orthorhombic CuSSb (Pnma) | r2SCAN+rVV10 | ρ 5.43 g/cc | formation energy ΔEcp relative to the most competing phases 49 meV atom⁻¹ | cohesive energy of the solid 3.51 eV per atom | electronic DOS g(EF) 0.02 per eV per atom
Ba2F5 (Ibam) | r2SCAN+rVV10 | ρ 5.27 g/cc | formation energy ΔEcp relative to the most competing phases 9 meV atom⁻¹ | cohesive energy of the solid 4.90 eV per atom | electronic DOS g(EF) 0.13 per eV per atom
zeta-dimanganese nitride | r2SCAN meta-GGA | ρ 6.18 g/cc | formation energy ΔEcp relative to the most competing phases 38 meV atom⁻¹ | cohesive energy of the solid 4.20 eV per atom | electronic DOS g(EF) 0.35 per eV per atom [experiment: Mn2N (phase not stated): density 6.51 g/cm³ (X-ray)]
orthorhombic Hf3NPt (Cmcm) | r2SCAN meta-GGA | ρ 15.00 g/cc | formation energy ΔEcp relative to the most competing phases -13 meV atom⁻¹ | cohesive energy of the solid 7.28 eV per atom | electronic DOS g(EF) 0.43 per eV per atom
Ta3NbRu2 (Cmmm) | r2SCAN meta-GGA | ρ 14.22 g/cc | formation energy ΔEcp relative to the most competing phases -12 meV atom⁻¹ | cohesive energy of the solid 7.51 eV per atom | electronic DOS g(EF) 0.36 per eV per atom
CdI2-type SiS2 (P-3m1) | rev-vdW-DF2 | ρ 2.80 g/cc | formation energy ΔEcp relative to the most competing phases 59 meV atom⁻¹ [experiment: SiS2 (orthorhombic, Ibam): density 2.04 g/cm³]
Mg2HgS3 (Fdd2) | r2SCAN+rVV10 | ρ 4.09 g/cc | formation energy ΔEcp relative to the most competing phases 54 meV atom⁻¹ | cohesive energy of the solid 3.42 eV per atom
Cr3Rh5 (Amm2) | r2SCAN meta-GGA | ρ 10.28 g/cc | formation energy ΔEcp relative to the most competing phases 0 meV atom⁻¹ | cohesive energy of the solid 4.86 eV per atom | electronic DOS g(EF) 0.80 per eV per atom